With DFT (r2SCAN), we obtain for the zinc scandium aluminum oxide Zn₂ScAl₃O₈ (space group R-3m, No. 166) (cell parameters taken from Zn₂ScGa₃O₈) (remark: without LO-TO splitting) a highest Γ-point phonon frequency of 678 cm^-1.